DFT results

According to r2SCAN meta-GGA, the (11-20) Nb<sub>2</sub>Ru surface in P-3m1 (6.7 Å thick film) has a vacuum work function of 4.50 eV.
According to r²SCAN+SOC, PtAu<sub>2</sub>Zn in P4/mmm has an electronic DOS in a window of about ±0.4 eV centered on the Fermi energy of 0.185 states/eV per atom.
At the HSE06 hybrid DFT level, the neutral Cd vacancy (V<sub>Cd</sub>) in Li<sub>2</sub>CdGeS<sub>4</sub> in Pmn2<sub>1</sub> (periodic cell with 32 atoms) shows an avg. 1NN radial relaxation around the defect (+ outward, − inward) of -0.318 Å and a largest displacement magnitude among host-lattice atoms of 0.964 Å.
At the r2SCAN meta-GGA level, an Ag-on-Cu substitution (Ag<sub>Cu</sub>) in delafossite ScCuO<sub>2</sub> in R-3m (site fraction 1/7) shows an a-axis lattice constant of 3.213 Å, a c-axis length of 17.24 Å, an average of the 2 shortest interatomic distances from the doping site of 2.042 Å and an atomic volume change ΔΩ/Ω<sub>0</sub> of 1.075 %.
At the DFT (PBEsol) level, HfTi<sub>2</sub>V<sub>2</sub>N<sub>5</sub> in I4/mmm shows a B<sub>0</sub> of 298 GPa.
According to HSE06 hybrid DFT, the (110) surface of AuSb in Fm-3m (10.0 Å film) has a vacuum work function of 4.80 eV.
According to vdW-DF-cx, Cu<sub>2</sub>In in Fd-3m (remark: doubtful) has an electronic DOS in a window of about ±0.4 eV centered on the Fermi energy of 0.281 states/eV per atom.
According to r2SCAN meta-GGA, the (110) ScTi<sub>4</sub>Rh<sub>5</sub> surface in P4/mmm (8.4 Å thick film) has a vacuum work function of 4.19 eV.